Computed values

compound; space group; case; method; remark; result
La3MnAlS7; P63; Ga substituting for Mn, 1 in 4; PBEsol; not the ground state; "net spin moment of the cell 14 μB; largest spin moment on one atom 3.967 μB"
Ca4 In1 Zn3; I4/mmm; (100) facet, film 5.2 angstroms in thickness; HSE06; doubtful: it includes the strain energy of another functional's geometry; surface energy 0.65 J/m2
ordered Ba₀.₇₅Ca₀.₂₅; P4/mmm; -; HSE06; -; density of states within about 0.2 eV of the Fermi level 1.168 states/eV per atom
Ti9InPd17; I4mm; -; HSE06; -; density of states within about 0.4 eV of the Fermi level 0.372 states/eV per atom
Cd2 Hg1 Te4 Zn1; Pm; Hg_Te× (next to 1 Cd, 1 Hg and 2 Zn), 32 atoms/cell; r2SCAN; -; "mean outward shift of the defect site's first shell of neighbours 0.126 Å; largest shift of a host atom 1.931 Å"
Ni2SiO4; Fd-3m; Sn substituting for Ni, 1 in 8; PBEsol+SOC; doubtful: the moment doesn't fit the electron count, so bands are partly filled on this k-mesh; "net spin moment of the cell 13.55 μB; largest spin moment on one atom 1.543 μB; largest orbital moment on one atom, in size 0.155 μB"
Ge1 O8 Si1 Zr2; I-4m2; -; HSE06; -; bulk modulus 221 GPa
Ir2 Ni8 Zn1; C2/m; (100) facet, film 12.2 angstroms in thickness; SevenNet-0 (machine-learned potential); -; surface energy 2.66 J/m2
Ga1 I4 Na3; I4/mmm; (100) facet, film 16.0 angstroms in thickness; HSE06; -; computed smallest direct gap 3.060 eV
CoAu2Zn5; I4/mmm; (100) surface, 9.8 Å film; HSEsol; -; density of states within about 0.2 eV of the Fermi level 0.247 states/eV per atom
I1 Pd1 Te1; P4₂/mmc; (001) facet, film 11.2 angstroms in thickness; HSE06; -; computed band gap 0.33 eV
NbB2; P-3m1; Bi substituting for Nb, 1 in 18; r2SCAN+SOC; -; density of states within about 0.4 eV of the Fermi level 0.333 states/eV per atom
B2 VRu; -; Fe_V, with 12.5% iron; BEEF-vdW; -; "density of states within about 0.4 eV of the Fermi level 1.438 states/eV per atom; spin polarisation near the Fermi level -7.27 %; net spin moment of the cell 4.229 μB; largest spin moment on one atom 2.985 μB"
ordered InCl₀.₂₅I₀.₇₅; Cmmm; Cd_In (next to 1 Cl and 5 I), sublattice concentration 1/16; DD-r2SCANH; -; "net spin moment of the cell 1 μB; largest spin moment on one atom 0.357 μB"
TaNb2WS8; Pmm2; Br substituting for S (next to 1 Nb and 2 Ta), 1 in 16; HSE06+D3(BJ); doubtful: it includes the strain energy of another functional's geometry; substitution energy -0.39 eV
Sc2CrPt9; P4/mmm; -; PBEsol; -; "density of states within about 0.4 eV of the Fermi level 0.788 states/eV per atom; spin polarisation near the Fermi level 34.49 %; largest spin moment on one atom 2.608 μB"
Ag1 Mg1 Pt1 Zr1; F-43m; (110) facet, film 7.0 angstroms in thickness; HSE06; -; computed band gap 0.00 eV
InGa3N2As2; Pm; neutral As-on-N antisite (next to 3 Ga and 1 In), 32-atom cell; HSE06; -; density of states within about 0.4 eV of the Fermi level 0.046 states/eV per atom
Nb3MoRu2; P4/mmm; neutral Ru vacancy, 24-atom cell, from the pure elements; PET-OMat-S (machine-learned potential); -; defect formation energy 1.83 eV
Ag1 In5 Mg4; P4/mmm; (110) facet, film 6.8 angstroms in thickness; HSE06; -; computed band gap 0.00 eV
ordered Ge₀.₃₇₅Si₀.₆₂₅; P-4m2; Al_Si (next to 2 Ge and 2 Si), sublattice concentration 1/20; HSE06; doubtful: it includes the strain energy of another functional's geometry; substitution energy 0.86 eV
Ca1 Ge1 O5 Ti1; C2/c; Bi_Ge, sublattice concentration 1/4; PBE0; doubtful; computed widest gap near the Fermi level 2.151 eV
Ag5 Au1 Y6; P2/m; Zn_Au, sublattice concentration 1/4; r2SCAN; -; substitution energy 1.11 eV
orthorhombic SrSnO3; Pnma; Na substituting for Sr, 1 in 8; HSE06; -; substitution energy 5.91 eV
Ca1 La2 Pt2; P4/mbm; -; vdW-DF-cx; -; density of states within about 0.2 eV of the Fermi level 0.811 states/eV per atom
GeSi2; I41/amd; (110) surface, 9.6 Å film, hydrogen-capped; HISS; -; computed band gap 2.21 eV
Ga1 Sc1 Y1; Pnma; -; r2SCAN-L; -; computed band gap 0.00 eV
ordered PdGe₀.₅Si₀.₅; P2₁; (100) facet, film 14.8 angstroms in thickness; HSE03; -; density of states within about 0.2 eV of the Fermi level 0.298 states/eV per atom
Al1 Co8 Ta1 Ti2; Pmm2; -; r2SCAN; doubtful; "density of states within about 0.4 eV of the Fermi level 0.953 states/eV per atom; largest spin moment on one atom 1.480 μB"
Sc4SiPS2; I-4m2; -; PBEsol; -; bulk modulus 100 GPa
Hf1 Ir2 Sc1; P4/mmm; -; optB88-vdW; -; computed band gap 0.00 eV
Al1 C1 N1 Zr3; P-3m1; V_Zr× (next to 3 C), 36 atoms per supercell, pure elements as reference; PBEsol; -; defect formation energy 5.79 eV